DFT results

HISS predicts that rhodium on the aluminum site ($\mathrm{Rh_{Al}}$) in alpha-Al$_{2}$O$_{3}$ (total spin moment of 2 μB in the -2 charge state and 1 μB in the -3 charge state) (remark: one charge is never the lowest (negative U); a lower electronic state was found; one vibration describes it poorly; such barriers missed their lab check, and real ones can be far lower) has a classical capture barrier from the configuration-coordinate curves (electron capture at charge -2) of 0.76 eV and a Marcus capture barrier (electron capture at charge -2) of 0.39 eV.
r2SCAN+rVV10 gives a free-standing (101) film of 5 cation layers cut from tetragonal (P42/nmc) HfO2 (indexed on a 3.6 × 3.6 × 5.2 Å cell, with 2 H2O taken up on each face per 45 Å² cell) (remark: this method missed its lab check; it may have no barrier to the lower form; only metastable) a surface energy (mean of both faces, relative to the crystal and free H2O at 0 K) of 0.41 J/m² and an energy change from the bare film (per H2O taken up, negative if favorable) of -1.604 eV.
LDA gives an anatase TiO$_{2}$ supercell of 8 formula units with 4 Ti replaced by In and 2 O vacancies (stress-free C2/m cell, most stable atomic arrangement found, axes from the ideal anatase unit cell (a ≤ b)) (remark: the same calculation in r2SCAN+rVV10 missed its lab check; the anatase cell is partly reconstructed) a soft-mode frequency along a of 139 cm-1, a soft-mode frequency along b of 244 cm-1, a soft-mode frequency along c of 258 cm-1, a soft-mode share of the ionic permittivity along a of 0.16, a soft-mode share of the ionic permittivity along b of 0.19 and a soft-mode share of the ionic permittivity along c of 0.17.
r2SCAN on r2SCAN+rVV10 geometries predicts that a C atom (bonded to N and 2 C, and to Mo of the surface; C-N 1.40 Å, C-C 1.41 to 1.45 Å, C-surface Mo 2.19 Å) of intact adsorbed benzotriazole on bare Mo(110) slab (adsorbed at a surface density of 0.89 × 10¹⁴ per cm²) has a Bader charge of C (ground state) of 0.25 e, a Bader charge of C (with the core hole, counting its charge) of -0.88 e and an adsorbate's gain of Bader electrons with the core hole (which overstates the charge transfer) of 0.92.
transition-state theory on rev-vdW-DF2//r2SCAN+rVV10 predicts that the reaction HfCl4 → HfCl3* + Cl* at a full inhibitor layer of (dimethylamino)trimethylsilane (bound by SiMe3(NMe2) + H* → SiC3H9* + C2H7N; 2.8 per nm²), less one molecule per cell, on Cu$_{2}$O(100) with 5.6 bridging OH/nm² (model of native copper oxide) (1.43 nm² slab cell, gas phase at 10 Pa) (remark: not checked against measurements; from a constrained structure, not a true saddle; with estimated vibrations) has a Arrhenius activation energy of the reaction from the adsorbed state (250 °C) of 0.52 eV, a log10 of the rate constant of the reaction from the adsorbed state in s⁻¹ (250 °C) of 9.0, a log10 of the reverse rate constant in s⁻¹ (250 °C) of 6.8 and a log10 of the forward rate per site in s⁻¹, ignoring the reverse reaction (250 °C) of 4.1.
ωB97X-D3(BJ) gives the transition state of the gas-phase protolysis Pt(MeCp)(CH3)3 + HI → Pt(MeCp)(CH3)2I + CH4 (reaction step 1 of 2 on the singlet potential energy surface) a H-C distance (bond that the reaction forms) of 1.40 Å and a H-C Mayer bond order (bond that the reaction forms) of 0.39.
PBEsol with spin–orbit coupling + Landauer transport predicts that the bcc-Mo(110)/C49-HfSi$_{2}$(001) heterointerface (stacking from bottom to top, 12:3 coincidence cell, strain ≤ 2.9%, close-packed rows rotated by 17° from one crystal to the next) (remark: the same calculation in r2SCAN missed its lab check on sharp joins of pure metals; an idealized interface; may not be converged) has a specific resistance of 3.16 fΩ m², a mean electron reflection probability (incident from the lower Mo) of 82.6 %, a mean electron reflection probability (incident from the upper HfSi2) of 50.7 % and a Landauer conductance per area of 0.2108 ×10¹⁵ S/m².
r2SCAN predicts that the Cl_Ti substitutional defect at the (113) twin boundary in C54-type TiSi$_{2}$ (replacing Ti at 0.5 Å from the GB plane, one solute per 0.72 nm² of boundary, axes chosen so that a < b < c) (remark: not checked against measurements; the solute relaxes over 1 Å off that site) has a segregation energy from a substitutional site in bulk TiSi2 (negative if bound) of -2.13 eV.
B2GP-PLYP-D3(BJ)//ωB97X-D3(BJ) gives the gas-phase electron-impact dissociative ionization GeCl$_{2}$(C$_{2}$H$_{4}$) + e⁻ → Cl⁺ + GeCl(C$_{2}$H$_{4}$) + 2e⁻ (remark: not checked against measurements) a thermochemical threshold energy at 0 K of 16.53 eV.
rev-vdW-DF2//r2SCAN+rVV10 predicts that the reaction H(surface) + 1/2 Cl2(g) → Cl(surface) + 1/2 H2(g) on Si(110):H, one H on each top Si atom, after substituting Cl for 7.2 H per nm² (1.25 nm² supercell) (remark: r2SCAN+rVV10 missed its lab check on metals) has a mean reaction energy (from zero up to this coverage) of -1.57 eV.
r2SCAN-D4/SMD//B3LYP-D4 gives the H$_{3}$PO$_{4}$-aided B-O hydrolysis step in the aqueous etching of borosilicate glass (cluster model B(OH)F-OSi(OH)$_{3}$) (explicit solvation by 3 further H2O, 1 mol dm⁻³ etchant, by an associative mechanism) (remark: this method missed its lab check) a Gibbs energy of the reactant complex relative to the separated reactants (25 °C) of 1.4 kJ/mol, a Gibbs energy of the first transition state relative to the separated reactants (B-O forms, 25 °C) of 20.0 kJ/mol, a Gibbs energy of the first intermediate relative to the separated reactants (adduct, 25 °C) of -9.1 kJ/mol, a Gibbs energy of the second intermediate relative to the separated reactants (adduct, 25 °C) of 2.5 kJ/mol, a Gibbs energy of the third transition state relative to the separated reactants (B-O breaks and H transfer, 25 °C) of 36.4 kJ/mol and a Gibbs energy of the product complex relative to the separated reactants (25 °C) of 9.3 kJ/mol.
scalar-relativistic PBE0 predicts that a single gas-phase pair of neutral C and Y atoms (lowest-energy state found, zero impact parameter, as a function of c.m. collision energy) (remark: not checked against measurements) has a distance of closest approach (at 1 eV) of 1.417 Å, a distance of closest approach (at 3 eV) of 1.353 Å, a distance of closest approach (at 10 eV) of 1.215 Å, a distance of closest approach (at 30 eV) of 1.039 Å, a distance of closest approach (at 100 eV) of 0.817 Å and a distance of closest approach (at 300 eV) of 0.603 Å.
rev-vdW-DF2 predicts that SiI$_{3}$CH$_{3}$ adsorbed on the (10$\bar{1}$2) facet of TaSi$_{2}$ with Si as the terminating layer (remark: this method missed its lab check) has an adsorption energy (negative if bound) of -0.67 eV and a formation energy (against CH4(g), SiH4(g), HI(g) and H2(g)) of -2.63 eV.
PBEsol predicts that an ordered alloy with In on 1 of 2 Ga sites in GaN (#186) (wurtzite-derived GaInN$_{2}$ cell in P3m1, no net charge, (0001) planes fully occupied by indium, shear loading along [$\bar{1}$2$\bar{1}$0] on (10$\bar{1}$0), relaxed so that only the applied shear stress remains) has a true shear stress (at 1.4% shear strain) of 1.00 GPa, a true shear stress (at 3.5% shear strain) of 2.48 GPa, a true shear stress (at 7% shear strain) of 4.83 GPa, a true shear stress (at 10.5% shear strain) of 6.97 GPa, a true shear stress (at 14% shear strain) of 8.81 GPa and a true shear stress (at 17.5% shear strain) of 10.3 GPa.
PBE0-D3(BJ)//ωB97X-D3(BJ) predicts that bond scission in a free PH$_{2}$(NH$_{2}$) molecule to form PH$_{2}$ and NH$_{2}$ (remark: not checked against measurements) has a bond dissociation energy at 0 K of 3.13 eV.
HSE06 gives an adatom of Li on free-standing monolayer 2H-MoS2 (remark: depends on the cell's size; not checked against measurements) a binding energy of the free neutral atom to the sheet (positive if bound) of 1.74 eV.
r2SCAN+rVV10 gives the etch step (*O)3SiF + H(g) → (*O)2SiHF + *O• (H• breaking the Si-O back bond, from the Si side) on F/α-cristobalite SiO$_{2}$(101) at a coverage of 4.9 nm⁻² (cell area 1.63 nm²) (remark: the saddle may be that of another motion) a change in the cell's outward dipole (at the transition state, from the surface before the step) of 0.03 e Å.
transition-state theory on RPBE//r2SCAN+rVV10 gives the etch step *RuO + *F → RuOF(g) (the Ru is an adatom, and takes F from the terrace) on Ru(0001) with a terrace F density of 1.0 per nm² (1.01 nm² supercell) (remark: not checked against measurements; a higher saddle may lie on the way; the products lie above the transition state; the saddle may be that of another motion) a log10 of the rate constant of crossing the barrier in s⁻¹ (25 °C) of 8.0, a log10 of the rate constant of crossing the barrier in s⁻¹ (250 °C) of 10.2 and a log10 of the rate constant of crossing the barrier in s⁻¹ (600 °C) of 11.4.
RPBE predicts that ZnO (P63mc) (wurtzite structure, in tension along [2-1-10], other stresses relaxed) (remark: not checked against measurements) has an engineering tensile strain at the peak stress of 21.2 %.
optB88-vdW//rev-vdW-DF2 gives the OH/Rh(111) adsorption system (remark: the same calculation in rev-vdW-DF2 missed its lab check) a formation energy (against H2O(g) and H2(g)) of -0.05 eV.
r2SCAN+rVV10 gives antipolar orthorhombic (Pbca) HfO2 with Ti on 18.8% of the cation sites (stress-free, one quasi-random Hf26Ti6O64 cell) (remark: not checked against measurements) a shortest edge of the pseudocubic cell of 4.934 Å, a middle edge of the pseudocubic cell of 5.003 Å and a longest edge of the pseudocubic cell of 5.171 Å.
r2SCAN+rVV10//rev-vdW-DF2 predicts that the reaction acac* → CH3C(CH)O* + CH3CO* on Ni/Si-terminated NiSi(111) (acac: acetylacetonate) (remark: not checked against measurements) has a reaction energy (each species adsorbed separately) of -0.60 eV.
transition-state theory on rev-vdW-DF2//r2SCAN+rVV10 predicts that the reaction O-H* + Hf(NMe2)4 → O-Hf(NMe2)3* + HNMe2 (Hf(NMe2)4 = tetrakis(dimethylamido)hafnium) at a full inhibitor layer of aniline (bound by aniline + OH* → C6H6N* + H2O; 3.8 per nm²), less one molecule per cell, on amorphous-like RuO$_{2}$ layer on Ru(0001) with 3.8 surface OH per nm² (modelling Ru's native oxide) (1.57 nm² slab cell, gas phase at 10 Pa) (remark: not checked against measurements; from a constrained structure, not a true saddle; its electronic state is in doubt; one patch of a glass that a learned potential made; the top may be a constrained point on the way into the layer; with estimated vibrations) has a log10 of the net rate per site in s⁻¹, ignoring competing reactions (150 °C) of -4.7, a log10 of the net rate per site in s⁻¹, ignoring competing reactions (250 °C) of -4.8 and a log10 of the net rate per site in s⁻¹, ignoring competing reactions (350 °C) of -4.9.
r2SCAN on r2SCAN+rVV10 geometries predicts that reacted H2O (split into OH (on Si) and H (on N)) on amorphous Si3N4 with 4.3 F and 4.3 NH per nm² (adsorbed at a surface density of 0.86 × 10¹⁴ per cm²) (remark: one small patch, and a learned potential made the glass; the surface is metastable, as it has a lower form; other products may be lower) has a shift of the vacuum level by the adsorbate (relative to the adsorbate-free surface) of -0.47 eV.